Calculated properties

amorphous ternary oxide containing indium and zinc in a mole ratio of 5 to 1, O atom (neighbours Zn at 1.95 Å (which has 4 O), In at 2.14 Å (6 O), In at 2.15 Å (5 O), In at 2.47 Å (6 O)), non-defective cell, melt-quench realization 1, spectrum broadened by 1 eV, photon energies calibrated using the experimental ZnO peak | r2SCAN with half a core hole (remark: not checked against measurements; a learned potential made the glass) | peak cross-section of the O K-edge absorption (1st of 3 peaks) 1.22 Mb | peak cross-section of the O K-edge absorption (2nd of 3 peaks) 0.78 Mb | peak cross-section of the O K-edge absorption (3rd of 3 peaks) 0.79 Mb
germanium, substitutional cadmium impurity, at the measured lattice, charge -1, spin 1/2, about Cs symmetry, nucleus: Ge with 4 Ge at 2.44 to 2.46 Å, 6.25 Å from the atom with the most spin, mean of 2 alike | r2SCAN on HSE06 geometries (remark: probably depends on the cell's size; sensitive to the k-mesh; the isotropic part lacks core polarization) | isotropic ⁷³Ge hyperfine coupling a -4.06 MHz | axial ⁷³Ge hyperfine coupling b (A∥ = a + 2b) -1.75 MHz
bare wurtzite ZnO(10-10), recoil ejection of Zn from the surface, kick 25° from the outward normal at a random open azimuth to the Zn atom, which has 3 Zn-O bonds to the surface and lies 0.34 Å below the highest atom, 1.34 nm² cell at 0 K | r2SCAN meta-GGA (remark: not checked against measurements) | frozen-atom removal energy (to take neutral Zn far away with every atom frozen) 6.45 eV
decomposition of CH3CH2I* into CH3CHI* and H* over Rh(111) with MeCp preadsorbed at 1.9 × 10¹⁴ cm⁻², simulation cell of 1.57 nm² in the surface plane | RPBE//rev-vdW-DF2 (remark: any barrier to entering the layer is left out; only an estimate, as no saddle converged; further bonds break past the saddle; the top lies below the separated reactants or products) | energy of the transition state relative to the gas-phase reactant 0.87 eV
HfF4(100) with one added HfF4 unit, added Hf atom (originally bonded to 6 F) carrying 4 HCOO (the surface has 4 F fewer), 1.52 nm² cell | r2SCAN+rVV10 | Bader charge of the Hf atom 2.86 e | total Bader charge of the ligands -2.64 e | outward displacement of the Hf atom 0.27 Å | length of the Hf atom's shortest bond to the surface 2.09 Å | number of the Hf atom's remaining bonds to the surface 2
second transition state in the aqueous cleavage of the Si-N bond of Si(SiH3)2(NH2)-NHSiH3 (a cluster model of silicon-rich nitride) by F⁻, 3 further explicit waters, etchant at 1 mol/L, associative path; at this point: H transfer | B3LYP-D4/C-PCM | Si-N distance (bond to the leaving group) 1.988 Å | magnitude of the imaginary frequency 963 cm-1
gallium nitride, complex of lithium substituting for gallium and silicon substituting for gallium, charge +1, spin 1, about C1 symmetry, nucleus: Ga with 4 N at 1.92 to 1.95 Å, 1.95 Å from the atom with the most spin | PBEsol on HSE06 geometries | quadrupole coupling eQVzz/h of ⁶⁹Ga 9.06 MHz | net spin on the atom (in its Voronoi cell) -0.002 electrons
Al-for-Ni substitution at the (111) twin interface in MnP-type NiSi, one segregated atom for every 1.14 nm² of boundary | RPBE (remark: not checked against measurements; the cut leaves faces that lie above the crystal's plain ones) | Rice-Wang change in the work of separation per solute atom (negative if embrittling) (solute left where the cleavage finds it) -0.49 eV
amorphous Ga-Zn-O (Ga:Zn = 5:1) containing one interstitial N2 molecule, averaged over sites neighbouring voids | HISS (remark: a learned potential made the glass; not checked against measurements; a lower hop is often missed; one hop doesn't show how mobile it is) | lowest single-hop barrier (charge 0, N2 moves to another place) 1.86 eV
an extra F atom in amorphous W2C, mean over cells | r2SCAN on a learned potential's geometries (remark: the search's rougher settings may have chosen the wrong site or path; the chain of hops may not join up in DFT; an unconverged hop may be higher; a learned potential made the glass) | mean hop length along the easiest endless path 1.5 Å
amorphous Y2O3, reaction Y-O + HCl → Y-Cl + H-O of one molecule with one Y-O bond, at one 2.22 Å bond picked as typical, with the attacked Y bonded to 6 O, and the leaving O to 4 Y at angles of 104°, 106° and 135° to the bond | r2SCAN+rVV10 (remark: a learned potential made the glass; the molecule falls apart with no barrier; the attacked bond doesn't fully break) | calculated gap of the cell at Γ (in the product) 4.28 eV
diffusive transport of scandium along the Rh(111)/TiN(111) coincidence interface (TiN terminated by Ti), coincidence-site match of 16:13 surface cells, θ = 13.9°, TiN strain -0.4%, -0.4% | r2SCAN meta-GGA (remark: this method missed its lab check; an idealized interface; metastable, as the host can rebuild around the defect) | migration barrier of the pair of substitutional Sc and a vacancy on Rh sites (along [-101]) 1.84 eV | migration barrier of the pair of substitutional Sc and a vacancy on Rh sites (along [1-21]) 1.84 eV
gas-phase proton-transfer reaction WF4I2 + HI → WF3I3 + HF | r2SCAN-D4//ωB97X-D3(BJ) (remark: the same calculation in ωB97M-V missed its lab check on transition metals' reaction enthalpies) | reaction enthalpy at 298 K 56.7 kJ/mol
one Se atom on a suspended h-BN monolayer with a N-centred tetravacancy (the N and its three nearest neighbours removed), in its deepest site | HSE06-D3(BJ) on r2SCAN+rVV10 geometries (remark: bonds of the sheet break open) | net spin moment 2 μB | size of the largest atomic moment that opposes the main one (in its PAW sphere) 0.54 μB | size of the largest atomic moment (in its PAW sphere) 0.59 μB | calculated gap between the filled and empty levels at Γ (in a periodic sheet of 68 atoms) 1.41 eV
SiH3Cl adsorbed on the PF3-precovered Si-terminated CoSi2(111) surface (1.8 PF3/nm²), simulation cell of 1.12 nm² in the surface plane | r2SCAN+rVV10//rev-vdW-DF2 (remark: the same calculation in rev-vdW-DF2 missed its lab check on clean surfaces) | adsorption energy (negative if bound) -0.34 eV | change in adsorption energy from the clean surface (positive if weaker) -0.05 eV
shorted capacitor with a tetragonal BaTiO3 (001) ferroelectric layer (P4mm) on SrRuO3(001) with SrO termination and under Al(001), 17 cation planes thick, ending in TiO2, cubic perovskite SrRuO3 and fcc Al strained to fit the film, abrupt single-domain model, polarized away from the top interface, reached by spontaneous reversal from the opposite polarity, at the interface that the polarization points away from | r2SCAN+rVV10 (remark: not checked against measurements; an electrode reconstructed) | distance from the film's outermost cations to the electrode's first plane 2.14 Å | buckling of the electrode's first plane 0.01 Å | Bader charge of the nearer half of the electrode 6.36 e/nm² | mean Bader charge of the film's outermost O -1.47 e | greatest height of the film's O beyond its outermost cations 0.27 Å
alpha-quartz SiO2 (space group P3221), Zr on Si's site next to Zr on Si's site, charge +1, spin 1/2, about C1 symmetry, nucleus: Zr with 4 O at 1.91 to 2.10 Å, part of the defect, 2.1 Å from the atom with the most spin | HSE06 hybrid DFT | net spin on the atom (in its Voronoi cell) -0.004 electrons | net s spin on the atom (in its PAW sphere) -0.002 electrons | net p spin on the atom (in its PAW sphere) 0.002 electrons | net d spin on the atom (in its PAW sphere) -0.009 electrons | net f spin on the atom (in its PAW sphere) 0.001 electrons
reaction cod* → cyclo[CH2CH2CHCHCH2CHCHCH]* + H* on Al/Cu-terminated θ-CuAl2(101), cod: 1,5-cyclooctadiene | RPBE//rev-vdW-DF2 (remark: not checked against measurements) | reaction energy (each species adsorbed separately) 0.26 eV
bulk crystalline InF3 (space group R-3c), etch reaction InF3(s) + 2 CF3COOH(g) → InF(CF3COO)2(g) + 2 HF(g) | HSE06-D3(BJ)//r2SCAN+rVV10 (remark: only r2SCAN+rVV10 has a lab check's verdict) | overall reaction energy per atom removed 2.42 eV
Na interstitial in a-Ni55W45, atom relaxed after insertion at the largest voids, unweighted mean over sites | RPBE on r2SCAN geometries (remark: the same calculation in r2SCAN missed its lab check; a learned potential made the glass; single hops understate the barrier to diffusion) | barrier of the easiest single hop 1.67 eV
addition reaction WOF4 + H2S → W(OH)(SH)F4 in the gas phase | PBE0-D3(BJ)//ωB97X-D3(BJ) (remark: not checked against measurements) | activation enthalpy at 298 K (from separated reactants, singlet path) 91.7 kJ/mol
amorphous mixed oxide of indium, gallium and zinc in the atomic proportions 1:4:1, Ga atom (with a share of the trapped electrons; neighbours O at 1.96, 2.01 and 2.03 Å; nearest metal Ga at 3.11 Å; 1.55 Å from the defect) at an O vacancy (charge 0; the missing O was bonded to 1 In and 3 Ga; nearest metals Ga at 1.5 Å, Ga at 2.0 Å, Ga at 2.4 Å, In at 2.5 Å and Ga at 3.2 Å) | LAK on r2SCAN geometries (remark: such values missed their lab check; a learned potential made the glass) | quadrupole coupling C_Q of ⁷¹Ga -29.9 MHz | field-gradient asymmetry η 0.54
decomposition of surface-bound N2O to surface-bound N2 and O on Mo(110) with 2.7 coadsorbed CH2CHCH2 per nm², simulation cell of 1.12 nm² in the surface plane | harmonic transition-state theory on rev-vdW-DF2 (remark: this method missed its lab check on clean surfaces' barriers) | log10 of the backward rate constant in s⁻¹ (300 °C, per site at unit coverages) -14.2 | log10 of the reaction probability per collision from the gas (300 °C, if the layer doesn't block it) 0.0
orthorhombic (Pca2_1) ZrO2(001) ferroelectric capacitor with O-terminated IrO2(100) electrodes at zero bias, 8 cation planes thick, rutile IrO2 strained to fit the film, single domain, polarization counted from cubic fluorite, polarized from bottom to top, with one O moved from the film's outermost layer into the electrode at the top interface, one per 80 Å², neutral cell, planes counted from the interface that the polarization points away from | r2SCAN+rVV10 (remark: not checked against measurements; an electrode reconstructed; the film didn't stay uniform, so its phase and any polarization are only the starting ones) | defect-induced band shift relative to the Fermi level in cation plane 7 -0.18 eV | defect-induced band shift relative to the Fermi level in cation plane 8 -0.04 eV
initially clean Si(111)-(2×2) adatom–rest-atom surface after adsorption of 15.6 Br atoms per nm², removal of one surface atom as SiBr2(g), lateral cell area of 1.53 nm² | rev-vdW-DF2//r2SCAN+rVV10 (remark: not checked against measurements; a rebuilt layer, which a real surface needn't reach; an upper bound) | removal energy (at the easiest site found, with any ligands taken from the surface) 1.67 eV
initially bare TiN(100), after adding 8.4 O per nm², one impact of a neutral 25 eV Ar atom, incident along the normal, aimed at a point 0.1 Å from the highest Ti atom, on a line that passes 0.10 Å from Ti at the top and 1.90 Å from O 0.2 Å above the top, slab at 0 K, depths below the host's highest atom, negative above it | r2SCAN molecular dynamics (remark: one trajectory, not a mean) | distance from the projectile to its nearest atom (at 1.2 fs) 4.26 Å | distance from the projectile to its nearest atom (at 7.1 fs) 3.61 Å | distance from the projectile to its nearest atom (at 13 fs) 2.96 Å | distance from the projectile to its nearest atom (at 18.9 fs) 2.31 Å | distance from the projectile to its nearest atom (at 24.9 fs) 1.72 Å | distance from the projectile to its nearest atom (at 28.7 fs) 1.53 Å
isolated Ta(ads) on biaxially strained Cu(111) (ε = −1.5%, compressive) | r2SCAN+rVV10 | distance to the nearest Cu atom (at its lowest site) 2.38 Å | height above the clean surface's outermost atom (at its lowest site) 1.82 Å | Bader charge (at its lowest site) 0.68 e | magnitude of its Hirshfeld spin moment (at its lowest site) 1.81 μB
HfAl2O5 in non-crystalline form, reaction Hf-O + HCl → Hf-Cl + H-O of one molecule with one Hf-O bond, a single bond of length 2.3 Å selected for low TS energy, target Hf bound to 7 O, departing O bound to 2 Al plus 1 Hf at 99° and 128° from the bond | PBE0-D3(BJ) on r2SCAN+rVV10 geometries (remark: the same calculation in r2SCAN+rVV10 missed its lab check on reaction energies; a learned potential made the glass; other bonds change too; the search is unsure in glasses with a metal; the molecule falls apart with no barrier; the attacked bond doesn't fully break; includes a lasting rearrangement of the glass) | reaction energy (from the free gas and the empty glass, negative if favourable) -0.41 eV
antipolar Pbca phase of Hf0.5Zr0.5O2, Hf16Zr16O64 SQS supercell, one configuration, matched to the polar phase's (011) plane at -3% biaxial strain, own lowest-energy orientation | r2SCAN meta-GGA (remark: not checked against measurements) | shortest edge of the pseudocubic cell 5.035 Å | middle edge of the pseudocubic cell 5.066 Å | longest edge of the pseudocubic cell 5.109 Å
ALD surface step HI* + Cl* → HCl* + I* on Ir(111) with 7.8 nm⁻² of preadsorbed Cl, simulation cell of 1.03 nm² in the surface plane | rev-vdW-DF2 (remark: not checked against measurements; the layer rearranges into a higher form than its reference, and a lower one may exist; the search may have missed a lower arrangement of the layer) | reaction energy (each species adsorbed separately) -0.79 eV
a shorted capacitor of polar (Pca21) ZrO2 (001) between W(110) electrodes, 8 cation planes thick, bcc W strained to fit the film, abrupt single-domain model, polarization counted from cubic fluorite, with 1/2 O added and 1/2 H added for each outermost cation at its top interface, polarized toward the top interface | r2SCAN+rVV10 (remark: not checked against measurements) | shift of the top interface's electron barrier from the stoichiometric interface's -0.60 eV
4H-silicon carbide, complex of beryllium substituting for silicon and phosphorus substituting for silicon, 4H polytype, charge 0, spin 1/2, on the hexagonal site of Si and the quasi-cubic site of Si, about C1 symmetry, nucleus: Si with 4 C at 1.86 to 1.90 Å, 1.86 Å from the atom with the most spin, the 2nd highest in isotropic coupling's size of 3 such | DD-PBE0 on HSE06 geometries (remark: the isotropic part lacks core polarization) | isotropic ²⁹Si hyperfine coupling a 23.0 MHz | axial ²⁹Si hyperfine coupling b (A∥ = a + 2b) 0.72 MHz